DFT results

RPBE run on Zn substituting for Si at the (011) twin boundary in C54 TiSi2, one solute atom per 1.13 nm², with a the shortest axis and c the longest (remark: not checked against measurements) finished: ΔE_seg for the lowest-energy segregation site, bulk TiSi2 substitutional reference (negative = attractive) = -0.16 eV